fluorinated (-111)-oriented slab of monoclinic HfO2 with 18.3 × 10¹⁴ fluorine atoms per cm², ligand transfer F* + AlCl3 → Cl* + AlFCl2, which hands Cl to a top Hf atom (originally bonded to 5 F and 3 O), lateral cell area of 1.31 nm² / r2SCAN+rVV10 (remark: not checked against measurements; other bonds change too; the starting site has a lower form; the surface is metastable, as it has a lower form) / reaction energy from the most stable bound state found to the separated products: 2.00 eV
α-SiO2 (quartz) (10-10) with 7.6 vicinal Si–OH per nm², etch step (*O)Si(OH)3 + H2O(g) → *OH + Si(OH)4(g) (H2O breaking the last Si-O back bond; once the site has reacted with 2 H2O), periodic slab with a lateral area of 1.31 nm² / rev-vdW-DF2//r2SCAN+rVV10 (remark: r2SCAN+rVV10 missed its lab check on barriers) / activation barrier relative to the adsorbed reactants: 1.40 eV / transition state energy E_TS referenced to the free reactants: 0.63 eV / ΔE‡_rev (adsorbed products → TS): 0.88 eV / overall energy barrier (largest increase from any state to a subsequent one, including desorption): 1.48 eV